formula	space group	functional	remark	result
hafnium zirconium carbide (Hf$_{4}$ZrC$_{5}$)	I4/m	anisotropic Eliashberg theory in r²SCAN	-	superconducting temperature by anisotropic Eliashberg theory in r2SCAN 0.0 K
Y3SnN2	P63/mmc	the bands' velocities (r²SCAN, with PBEsol's spin-orbit correction)	-	plasma energy in r2SCAN, with any correction for spin-orbit coupling 3.54 eV
potassium palladium phosphide (KPdP)	P2$_{1}$3	r²SCAN	-	volume 22.8 Å³/atom
MgCr2S4	Fd-3m	HSE	without scattering by spins	lattice thermal conductivity along a at 300 K by the Boltzmann equation in HSE06 22.53 W/(m K); lattice thermal conductivity along b at 300 K by the Boltzmann equation in HSE06 22.53 W/(m K); lattice thermal conductivity along c at 300 K by the Boltzmann equation in HSE06 22.53 W/(m K); mean lattice thermal conductivity with one isotope of each element at 300 K by the Boltzmann equation in HSE06 23.12 W/(m K); lattice thermal conductivity in its best direction at 300 K by the Boltzmann equation in HSE06 22.53 W/(m K)